Simulation summary

Within DFT-PBEsol, Ta2W2Mo3 (C2/m) (-0.8% biaxial strain in the (001) plane) is found to have an electronic DOS in a window of about ±0.2 eV centered on the Fermi energy of 0.444 states/eV per atom, a strain energy Es of 2.797 meV/atom and an average in-plane normal stress (+ tensile, − compressive) of -3.272 GPa.

Within DFT-PBEsol, MnP-type PtGe (Pnma) (-0.5% biaxial strain in the (001) plane) is found to have a calculated energy gap of 0.00 eV. Experiment gives unstrained PtGe (B31, Pnma) a band gap of 0 eV (a metal, no gap).

Within GFN1-xTB (tight binding), Si4Sn (Cm) (+2.4% biaxial strain in the (001) plane) is found to have a volume per atom of 24.5 Å³ per atom.

Al2BaO6Zr (P4/mmm) was studied in DFT-PBE, where its crystallographic density Dx equals 5.816 g cm⁻³, its average nearest-neighbour interatomic distance equals 2.019 Å, its cell parameter a equals 3.783 Å, its length of lattice vector c equals 7.551 Å and its mean bond length between the Zr site and its 12 nearest neighbours equals 2.542 Å.